Calculated properties

Calculations on Pd2Co8Ni [C2/m] with r²SCAN yield an atomic volume of 12 Å^3/atom.

With r²SCAN+SOC, we obtain for NbZnGa (1 0 0) [P4/nmm] (7.3 Å film) a DOS within ~0.2 eV of E_F of 0.559 states/eV per atom.